Calculated properties

(0001) face of beta-Si$_3$N$_4$ bearing 6.0 NH$_2$ and 6.0 NH species per square nanometre, surface N atom (bonded to H and Si, and to Si of the adsorbate; donating an H bond to N; level with the adsorbate-free surface's top heavy atom) beside the adsorbed product of the step N-H* + SiHCl3 → N-SiHCl2* + HCl, coverage 0.67 per nm²; r2SCAN ΔSCF on r2SCAN+rVV10 geometries (remark: its lab check passed, but had no case like this; the product may have lower forms); core-level N 1s binding energy (from the vacuum level of the adsorbate-free surface, calibrated to one measured line): 401.68 eV; core-level N 1s binding-energy shift (relative to the substrate's own line): 1.26 eV; initial-state part of the N 1s shift (relative to the substrate's own line): 0.81 eV; final-state (screening) part of the N 1s shift (relative to the substrate's own line): 0.45 eV
α-cristobalite SiO$_2$(101) surface with 4.9 single silanol groups per nm², N atom (in C8H23HfN4; bonded to 2 C and Hf; one of 2 alike) of the adsorbed product of the step O-Hf(NEtMe)3* + Me2NNH2 → O-Hf(NEtMe)2(NHNMe2)* + HNEtMe (earlier: Hf(NEtMe)4 binds at O-H and loses NEtMe as HNEtMe), coverage 0.61 per nm²; r2SCAN ΔSCF on r2SCAN+rVV10 geometries (remark: its lab check passed, but had no case like this; the product may have lower forms); core-level N 1s binding energy (from the vacuum level of the adsorbate-free surface, calibrated to one measured line): 402.61 eV